Crystal & System & Functional & Remark & Result \\
\hline
P21/c monoclinic phase of Hf$_{0.5}$Zr$_{0.5}$O$_2$ with Er dopants at 6.25% of cation sites and charge-neutralizing O vacancies at 1.56% of sites & no applied stress, one SQS realization with cell contents Hf$_{15}$Zr$_{15}$Er$_2$O$_{63}$ & r2SCAN+rVV10 & not checked against measurements & polycrystalline bulk modulus in the Hill approximation 191 GPa; isotropic aggregate shear modulus, (G$_V$ + G$_R$)/2 93 GPa \\
Si$_2$H$_6$ on 4H-SiC(0001) terminated by one OH group per surface Si atom & undissociated, 1.02 molecules/nm² & r2SCAN+rVV10 & an idealized termination & min. nonbonded d(H···H), adsorbate-surface 2.22 angstrom; largest adsorption-induced change in Si-Si bond length 0.012 angstrom; largest-magnitude change in Si-H bond length on adsorption (signed) -0.001 angstrom \\
clean ruthenium (0001) surface & reaction Ru(EtCp)(NC4H4) → Ru(EtCp)* + NC4H4* (Ru(EtCp)(NC4H4) = (ethylcyclopentadienyl)(pyrrolyl)ruthenium) at a full inhibitor layer of aniline (bound by aniline → C6H6N* + ½ H2; 1.9 per nm²), less one molecule per cell,, A = 1.57 nm² per cell & r2SCAN+rVV10 & not checked against measurements & ΔE$_{TS}$ (vs. separated reactants) -2.88 eV; activation barrier from the adsorbed state 0.77 eV; shift of the transition-state energy by the inhibitor, inhibited less uninhibited surface, each at its best site 0.72 eV; energy of the adsorbed products relative to the separated reactants -3.01 eV \\
aqueous reaction CH3COOH + Ga(OH)2(AsH2)(H2O) → Ga(OH)2(OC(O)(CH3))(H2O) + AsH3 & 1 molar in pure water, molecules treated as undissociated, explicit solvent omitted & ωB97M-V/C-PCM//B3LYP-D4 & checked against only a few measurements & Gibbs free energy change for the reaction at 25 °C -22.7 kJ mol⁻¹ \\
amorphous In-Ga-Zn-O (In:Ga:Zn = 1:3:6) & Ga atom (bonded to 4 O at 1.82 to 1.92 Å), defect-free, melt-quenched sample 1 & HSE06 on r2SCAN geometries & such values missed their lab check; a learned potential made the glass & quadrupole interaction constant C_Q of the ⁷¹Ga nucleus 27.7 MHz \\
SiO$_2$/Si(001) (model 3) & O atom (bonded to 3 Si at 1.75 to 1.82 Å; 2.1 Å from the defect's centre; 2.1 Å into the Si from the interface) at a regular Si-Si bond with added H (charge +1; 1.1 Å into the Si from the interface) in a stack & HSE06 ΔSCF & atoms' shifts narrowly missed their lab check; one small model of the interface; the named bond stays whole, and another breaks & ΔE$_B$(O 1s) relative to the same atom in the defect-free system 2.17 eV \\
a-In-Ga-O (cation ratio In:Ga = 3:1) & O atom (bonded to 1 In and 2 Ga at 1.86 to 2.14 Å), defect-free, melt-quenched sample 2 & r2SCAN with semicore states & such values missed their lab check; a learned potential made the glass & ¹⁷O C_Q 6.44 MHz \\
amorphous In-Ga-Zn oxide (In:Ga:Zn = 4:2:3) & In atom (neighbours O at 2.12, 2.12, 2.22, 2.23 and 2.41 Å; H at 1.78 Å; nearest metal Ga at 3.33 Å; 1.78 Å from the defect) at an O vacancy holding two H (charge 0; as two H on metals; the missing O was bonded to 3 In; nearest metals In at 2.0 Å, In at 2.2 Å, In at 2.3 Å, Ga at 3.0 Å and Zn at 3.1 Å) & LAK ΔSCF on r2SCAN geometries & not checked against measurements; a learned potential made the glass & In 3d chemical shift in binding energy, referenced to the average of all In sites in the defect-free film 0.00 eV \\
gaseous ZnEt(NCO) & name: ethyl(isocyanato)zinc & CCSD(T)//ωB97X-D3(BJ) & not checked against measurements & adiabatic IE 9.72 eV; electron affinity E(optimized neutral) − E(optimized anion) 0.26 eV; negative-ion vertical detachment energy 1.35 eV \\
monoclinic ZrO$_2$ & substitutional tellurium impurity at the oxygen site, charge 0, on the O site with 3 Zr at 2.05 to 2.16 Å, atom: O with 4 Zr at 2.05 to 2.28 Å, 4.4 Å from the defect & HSE06 ΔSCF on r2SCAN geometries & such values missed their lab check & O 1s core-level shift relative to the same site in the perfect crystal 0.37 eV; O 1s binding energy minus its site-averaged value in the defect-free lattice 0.62 eV \\
first transition state for cleavage of the Ge–Si bond in the SiGe cluster model GeH(SiH$_3$)F-SiH$_3$ by HF$_2$⁻ in aqueous solution & 3 further explicit waters, etchant at 1 mol/L, associative path; at this point: Ge-F forms & B3LYP-D4/C-PCM & - & interatomic distance r(Ge-Si) for the bond to the departing group 2.395 angstrom; magnitude of the unstable-mode frequency 74 cm^-1; germanium–fluorine separation along the forming bond 3.218 angstrom; ∠(forming bond, bond to LG) 64 deg \\
Cu(111) with adsorbed CH$_3$N(CH$_3$)CHC(CH$_3$)(O)O & - & r2SCAN+rVV10//rev-vdW-DF2 & the same calculation in rev-vdW-DF2 missed its lab check & energy of formation from CH$_4$(g), NH$_3$(g), H$_2$O(g) and H$_2$(g) 6.01 eV \\
dissociation of MoOCl$_3$* into MoCl$_3$* and O* on Si-terminated hexagonal MoSi$_2$(10-11) & - & rev-vdW-DF2 & this method missed its lab check; the surface itself rearranges & activation energy from the adsorbed reactant 0.80 eV; E$_{TS}$ relative to the gas-phase reactant -2.35 eV \\
w-Al$_{0.75}$Sc$_{0.25}$N:(Zn,O) with Zn substituting 4.17% of cations and O substituting 4.17% of anions & no applied stress, one quasirandom Al$_{34}$Sc$_{12}$Zn$_2$N$_{46}$O$_2$ supercell, single-domain homogeneous reversal by way of the h-BN-type structure & DFT (r2SCAN) & - & switched charge density along c divided by two (P$_s$) 116.5 μC/cm2 \\
gaseous Si(OtBu)2 & name: bis(tert-butoxo)silicon & ωB97M-V//ωB97X-D3(BJ) & - & Si 3s AO contribution to the ionized MO (vertical ionization) 36 %; Si 3p AO contribution to the ionized MO (vertical ionization) 25 %; O 2p AO contribution to the ionized MO (vertical ionization) 24 %; C 2p AO contribution to the ionized MO (vertical ionization) 8 %; √⟨r²⟩ of the orbital emptied upon vertical ionization 1.8 angstrom \\
zircon-type HfSiO$_4$ & hafnium vacancy defect, q = 0 & DFT (r2SCAN) & - & mean Bader charge per atom for 2 O atoms lying 1.9 Å from the defect center -0.79 e; mean Bader charge per atom for 2 O atoms lying 2.2 Å from the defect center -1.43 e; mean Bader charge per atom for 2 O atoms lying 2.3 Å from the defect center -0.84 e; mean Bader charge per atom for 2 O atoms lying 2.5 Å from the defect center -1.45 e; mean Bader charge per atom for 2 Si atoms lying 3.0 Å from the defect center 3.18 e; mean Bader charge per atom for 2 Si atoms lying 3.5 Å from the defect center 3.17 e \\